Calculated properties

Compound & Space group & System & Theory & Remark & Result \\
\hline
tetragonal TiAl$_{3}$ & I4/mmm & D0_22 structure & PBEsol + defect scattering theory & not checked against measurements & Δρ$_{0}$ per at.% excess Al, Al_Ti antisite-compensated, dilute limit 28.7 micro-ohm cm; residual resistivity per at.% excess Ti in the dilute limit, with Ti_Al antisites at the 2b Al site 7.63 micro-ohm cm \\
trigonal Al$_{3}$Pt$_{2}$ & P$\bar{3}$m1 & - & PBEsol + defect scattering theory & not checked against measurements; this defect holds the excess only above a site fraction of about 1e-07 at 400 °C & Δρ$_{0}$ per at.% excess Al, Al_Pt antisite-compensated, dilute limit 8.87 micro-ohm cm \\
cubic AlPt & P2$_{1}$3 & - & PBEsol + defect scattering theory & not checked against measurements; this defect holds the excess only above a site fraction of about 3e-07 at 400 °C; only the initial slope, as a whole at.% may add far less; may not be converged with the cell's size & Δρ$_{0}$ per at.% excess Al, Al_Pt antisite-compensated, dilute limit 52.4 micro-ohm cm \\
orthorhombic NiAl$_{3}$ & Pnma & - & r2SCAN + defect scattering theory & not checked against measurements & residual resistivity per at.% excess Al in the dilute limit, with Ni vacancies as the compensating defect 18.1 micro-ohm cm; residual resistivity per at.% of excess Ni (dilute limit, with Ni on Al's site as the compensating defect, at the 8d Al site) 23.1 μΩ cm \\
monoclinic AlCu & C2/m & β = 125° & r2SCAN + defect scattering theory & not checked against measurements; this defect holds the excess only below a site fraction of about 6e-04 at 400 °C & residual resistivity per at.% of excess Al (dilute limit, with Cu vacancy as the compensating defect, at the 4i Cu site whose nearest neighbor is Al at 2.49 Å) 5.72 μΩ cm \\
Al3Li & Pm-3m & - & RPBE + defect scattering theory & not checked against measurements; defects are too plentiful for the dilute model & Δρ$_{0}$ per at.% excess Al, Al_Li antisite-compensated, dilute limit 1.71 micro-ohm cm; Δρ$_{0}$ per at.% excess Li, Li_Al antisite-compensated, dilute limit 2.94 micro-ohm cm \\
Al6Re & Cmcm & - & r2SCAN + defect scattering theory & not checked against measurements; this defect holds the excess only below a site fraction of about 3e-08 at 400 °C; only the initial slope, as a whole at.% may add far less & residual resistivity per at.% excess Al in the dilute limit, with Re vacancies as the compensating defect 101 micro-ohm cm \\
tetragonal HfAl$_{3}$ & I4/mmm & D0_22 structure & RPBE + defect scattering theory & not checked against measurements; this defect holds the excess only below a site fraction of about 9e-06 at 400 °C; a host atom left its site as it relaxed; another form has nearly the same energy & Δρ$_{0}$/Δc for excess Al incorporated as interstitial Al, c in at.%, c → 0 22.7 micro-ohm cm \\
cubic ScAl$_{2}$ & Fd$\bar{3}$m & - & PBEsol + defect scattering theory & not checked against measurements & Δρ$_{0}$ per at.% excess Al, Al_Sc antisite-compensated, dilute limit 18.5 micro-ohm cm; Δρ$_{0}$ per at.% excess Sc, Sc_Al antisite-compensated, dilute limit 36.1 micro-ohm cm \\